Crystal	Symmetry	Case	Functional	Remark	Surface energy [J/m2]
BaHf6N9	P2/m	(10-2) surface	DFT-r2SCAN	perhaps lowered by a distortion	1.03
BiRhO3	Cmcm	(011)-oriented surface	DFT-r2SCAN	-	1.07
Na3Sc8Zr3S16	R3m	(10-14)-oriented surface	DFT-r2SCAN	-	0.56
BeHPO4·H2O	P1	(001) surface	r2SCAN+rVV10	-	0.67
Cd4ZnBe3S8	P1	(110)-oriented surface	r2SCAN+rVV10	-	0.62
GdBeGe	P6_3/mmc	(20-23)-oriented surface	DFT-r2SCAN	-	1.49
Cu3O4	Cmmm	(110) surface	r2SCAN+U+rVV10	-	0.73
Zr2Be2C3	R-3m	(01-18)-oriented surface	DFT-r2SCAN	-	1.80
Cu2ThTi2O7	Pnnm	(110)-oriented surface	DFT-r2SCAN	-	1.08
Er2NiRhSb2	P-4m2	(110)-oriented surface, spin-unpolarized	r2SCAN+rVV10	-	1.44
ordered Ta1.5Nb0.5S3	P6_322	(11-24)-oriented surface	r2SCAN+rVV10	-	1.64
AgHgI2	P-1	(102) surface	r2SCAN+rVV10	-	0.21
TlScW2O8	P2/c	(100) surface	DFT-r2SCAN	-	0.14
ScTiNiSi2	C2/m	(20-1)-oriented surface, spin-unpolarized	DFT-r2SCAN	-	1.59
CuHgZnAlTe4	Pc	(010)-oriented surface	r2SCAN+rVV10	-	0.33
Ta2N	P-3m1	(0001)-oriented surface	DFT-r2SCAN	-	2.35
CoGeO4	Cmmm	(100)-oriented surface	DFT-r2SCAN	-	0.80
SrLaMgTaO6	P2_1	(010)-oriented surface	DFT-r2SCAN	-	1.47
Zr3Re5Os	R-3	(0001)-oriented surface	DFT-r2SCAN	-	2.94
TaPtSi	Pnma	(112)-oriented surface	DFT-r2SCAN	-	1.92
Ba6La2Al3IrO15	Cmc21	(010) surface	DFT-r2SCAN	-	0.81
ZrBi2	Pnma	(101)-oriented surface	DFT-r2SCAN	-	0.63
SbC2N2F5	Cmcm	(010)-oriented surface	r2SCAN+rVV10	-	0.13
Pt17Ge9	Amm2	(001)-oriented surface	DFT-r2SCAN	-	1.30